Calculated properties

crystal & symmetry & theory & E$_{form}$ [eV/atom] \\
\hline
LaMg3P3 & R-3 & r²SCAN & -1.1 \\